{"compound": "Cd2Hg2SeTe3", "space_group": "R3m, #160", "system": "(0001) plane strained biaxially by +1.5%, remaining dimensions unchanged", "method": "GGA-PBE", "energy relative to the unstrained structure [meV atom⁻¹]": 3.999, "average in-plane stress (tensile positive) [GPa]": 1.178}
{"compound": "ordered GeS0.5Se0.5", "system": "atomically thin sheet, +1.2% in-plane biaxial strain", "method": "PET-OMat-S (machine-learned potential)", "energy relative to the unstrained structure [meV atom⁻¹]": 1.706, "average in-plane stress (tensile positive) [N/m]": 0.514}
{"compound": "InVO3", "space_group": "R3c, #161", "system": "uniaxially strained by -3.6% along [0001]", "method": "PET-OMat-S (machine-learned potential)", "energy relative to the unstrained structure [meV atom⁻¹]": 7.352, "uniaxial stress σ (positive in tension) [GPa]": -5.292}
{"compound": "ordered Ge0.25Si0.75O2", "space_group": "P3, #143", "system": "(0001) plane strained biaxially by +2.4%, remaining dimensions unchanged", "method": "GGA-PBEsol", "energy relative to the unstrained structure [meV atom⁻¹]": 2.977, "average in-plane stress (tensile positive) [GPa]": 1.495}
{"compound": "Ta2TiC3", "space_group": "C2/m, #12", "system": "uniaxially strained by -4.5% along [100]", "method": "CHGNet 0.3.0 (machine-learned potential)", "energy relative to the unstrained structure [meV atom⁻¹]": 19.59, "uniaxial stress σ (positive in tension) [GPa]": -13.86}
{"compound": "W2S3Se", "space_group": "Cm", "system": "-1% uniaxial strain along [010]", "method": "PBE+D3(BJ)", "energy relative to the unstrained structure [meV atom⁻¹]": 1.387, "uniaxial stress σ (positive in tension) [GPa]": -2.349}
{"compound": "In2Al2N3As", "space_group": "Cm", "system": "+2.4% uniaxial strain along [010], other dimensions held", "method": "DFT-LDA", "energy relative to the unstrained structure [meV atom⁻¹]": 5.813, "uniaxial stress σ (positive in tension) [GPa]": 5.053}
{"compound": "wurtzite cadmium sulfide", "system": "-0.75% (0001) biaxial strain", "method": "PET-OMat-S (machine-learned potential)", "energy relative to the unstrained structure [meV atom⁻¹]": 0.821, "average in-plane stress (tensile positive) [GPa]": -0.674}
{"compound": "MoWS4", "system": "sheet, +6% biaxial strain in its plane", "method": "PET-MAD-S 1.6+D3(BJ) (machine-learned potential)", "energy relative to the unstrained structure [meV atom⁻¹]": 108.8, "average in-plane stress (tensile positive) [N/m]": 8.768}
{"compound": "LiScSTe", "space_group": "Pmm2", "system": "-2% biaxial strain in the (001) plane", "method": "revTPSS", "energy relative to the unstrained structure [meV atom⁻¹]": 7.767, "average in-plane stress (tensile positive) [GPa]": -2.641}
{"compound": "CrMn2Ni3P3", "space_group": "Amm2, #38", "system": "-2% (010) biaxial strain", "method": "PET-OMat-S (machine-learned potential)", "energy relative to the unstrained structure [meV atom⁻¹]": 7.256, "average in-plane stress (tensile positive) [GPa]": -5.192}
{"compound": "ordered Cd0.5Zn0.5O", "space_group": "Cm, #8", "system": "-1.5% (001) biaxial strain", "method": "GGA-PBE", "energy relative to the unstrained structure [meV atom⁻¹]": 2.573, "average in-plane stress (tensile positive) [GPa]": -1.821}
{"compound": "PbSiC2", "space_group": "P3m1, #156", "system": "-1% (10-10) biaxial strain", "method": "PET-OMat-S (machine-learned potential)", "energy relative to the unstrained structure [meV atom⁻¹]": 2.961, "average in-plane stress (tensile positive) [GPa]": -3.369}
{"compound": "TiNbC2", "space_group": "R-3m, #166", "system": "sheared by +5.4% between the [1-100] and [11-20] axes", "method": "PET-OMAD-S (machine-learned potential)", "energy relative to the unstrained structure [meV atom⁻¹]": 14.96, "σ_shear [GPa]": 8.829}
{"compound": "low quartz (silica)", "system": "(0001) plane strained biaxially by +1.6%, remaining dimensions unchanged", "method": "r²SCAN", "energy relative to the unstrained structure [meV atom⁻¹]": 1.271, "average in-plane stress (tensile positive) [GPa]": 1.426}
{"compound": "LaYAl2O6", "space_group": "R32", "system": "+1% uniaxial strain along [0001]", "method": "GGA-PBE", "energy relative to the unstrained structure [meV atom⁻¹]": 1.048, "uniaxial stress σ (positive in tension) [GPa]": 3.192}